DFT results

DFT (r2SCAN) predicts that the (0001) face of rhombohedral TiVO3 (R-3) has an E_surf of 1.55 J/m².
DFT (r2SCAN) predicts that the (0001) face of rhombohedral BiMgO3 (R3) has an E_surf of 0.58 J/m².
r2SCAN+rVV10 predicts that CuAlSnS4 (Imma) has a ρ of 4.27 g cm⁻³, an energy above the lowest-energy combination of other phases of -15 meV/atom and an E_coh of 4.16 eV atom⁻¹. In the lab, CuAlSnS4 (spinel, Fd-3m) shows a density of 4.171 g/cm³ (X-ray density).
DFT (r2SCAN) gives monoclinic VSe2I2 (C2/m) an E_form of -0.51 eV atom⁻¹.
r2SCAN+rVV10 gives TiNb2C (Cmmm) an atomic volume of 15.0 Å3/atom.
r2SCAN+rVV10 gives trigonal Ti3O (P-31c) an E_form of -1.56 eV atom⁻¹.
DFT (r2SCAN) gives tetragonal LaPd4As2 (P42/mnm) a net spin moment of 0.00 Bohr magnetons per atom.
DFT (r2SCAN) predicts that hexagonal Mg2Ta3WN6 (P63/mcm) has an elastic shear modulus of 195 GPa and a tensile modulus of 478 GPa.
DFT (r2SCAN) predicts that trigonal Sr7CaAl16Si16O64 (P-3) has an E_form of -3.26 eV atom⁻¹.
r2SCAN+rVV10 gives PdSnF6 (R-3) a net spin moment of 0.00 Bohr magnetons per atom.
DFT (r2SCAN) predicts that the (1 0 0) face of cubic Ti3NbN4 (Pm-3m) has an E_surf of 1.49 J/m².
r2SCAN+rVV10 gives monoclinic wolframite scandium niobate a B_0 of 180 GPa.
r2SCAN+rVV10 gives orthorhombic CuHg2AlTe4 (Pmn21) a ρ of 6.80 g cm⁻³, an energy above the lowest-energy combination of other phases of 7 meV/atom and an E_coh of 2.69 eV atom⁻¹.
the single-layer tool (HSE06, on r2SCAN+rVV10's structure) gives monoclinic BiSb3Te3S3 (Cm) a free-standing single-layer band gap calculated with the HSE06 hybrid functional of 1.29 eV.
r2SCAN+rVV10 predicts that the (0001) surface of Cs2Na2As (R-3m) has an E_surf of 0.14 J/m².
r2SCAN+rVV10 gives triclinic AlSb2Se2Cl4 (P-1) a ρ of 3.71 g cm⁻³, an energy above the lowest-energy combination of other phases of -2 meV/atom and an E_coh of 3.32 eV atom⁻¹.
r2SCAN+rVV10 gives the (1 0 2) face of defect chalcopyrite cadmium gallium selenide (I-4) an E_surf of 0.63 J/m².
r2SCAN+rVV10 predicts that the (100) surface of CuGa5O8 (F-43m) has a vacuum work function of 3.77 eV.
DFT (r2SCAN) predicts that monoclinic Nb3Mo7 (C2/m) has an elongation of the Wulff shape of 1.01, a flatness of the minimum-surface-energy crystal shape of 1.01, a ⟨γ⟩_Wulff of 2.99 J/m², a formation energy E_f of 5 nm NPs of 0.285 eV atom⁻¹ and a sphericity of the Wulff shape of 0.95.
DFT (r2SCAN) predicts that MnNi4Al3 (R-3m) has an elastic shear modulus of 61 GPa and a tensile modulus of 163 GPa.
r2SCAN+rVV10 predicts that tetragonal Li2CdSiTe4 (I-42m) has a ρ of 4.61 g cm⁻³, an energy above the lowest-energy combination of other phases of 10 meV/atom and an E_coh of 3.03 eV atom⁻¹.
DFT (r2SCAN) predicts that cubic Y12Ni6Te (Im-3) has an E_form of -0.40 eV atom⁻¹.
DFT (r2SCAN) gives perovskite yttrium scandate a position of the hole polaron level relative to the valence band edge of 1.83 eV and a stabilisation energy of the self-trapped hole relative to the delocalised hole of 0.475 eV.
DFT (r2SCAN) gives the (011) surface of MnFe14Si (Cmmm) an E_surf of 2.28 J/m².
DFT (r2SCAN) predicts that the (0 1 0) face of orthorhombic CsErZnTe3 (Cmcm) has an E_surf of 0.20 J/m².
r2SCAN+rVV10 predicts that the (1 1 0) face of orthorhombic SrZnSnSe4 (Ama2) has an E_surf of 0.40 J/m².
r2SCAN+rVV10 gives Hf5Te4 (I4/m) a ρ of 10.86 g cm⁻³, an energy above the lowest-energy combination of other phases of 10 meV/atom, an E_coh of 5.57 eV atom⁻¹ and a DOS at E_F of 0.57 per eV per atom.
hybrid DFT (HSE06) predicts that monoclinic Ba2Ir3O8 (C2/m) has a computed direct band gap of 0.46 eV.
G₀W₀@r2SCAN (with r2SCAN's spin-orbit coupling added) predicts that monoclinic AgGaTeS (Cc) has a computed G0W0+SOC direct band gap of 1.65 eV and a smallest vertical gap minus band gap by single-shot GW including spin-orbit effects of 0.00 eV.
DFT (r2SCAN) predicts that GeSiS4 (I-4) has a m*_DOS,e of 1.11 m_e, a hole density-of-states effective mass of 3.72 m_e, a minimum interband spacing to the next-higher band over near-edge electron states of 1.08 eV, an electron effective mass in the lightest direction of 0.61 m_e, an electron effective mass in the heaviest direction of 1.57 m_e and an absolute CBM offset between spin channels of 0.00 eV.
hybrid DFT (HSE06) predicts that triclinic Gd8InAl7O24 (P-1) has a computed VBM–CBM gap of 7.04 eV.
DFT (r2SCAN) predicts that Zr36Ga12CO12 (Pmm2) (no spin) has a computed VBM–CBM gap of 0.00 eV.